First-principles data

Crystal, Case, Theory, Remark, ¹³C Fermi contact term a [MHz], "Dipolar part of the ¹³C hyperfine interaction, (A∥ − A_iso)/2 [MHz]", net spin within the atom's Voronoi cell [electrons]
4H-SiC, "C-site vacancy neighboring a Si-site vacancy, 4H polytype, charge -1, spin 1/2, on the quasi-cubic site of C and the quasi-cubic site of Si, about Cs symmetry, nucleus: C with 4 Si at 1.88 to 1.90 Å, 2.93 Å from the atom with the most spin, mean of 2 alike", PBEsol on HSE06 geometries, a mean over unlike nuclei or directions, 10.8, 4.21, 0.038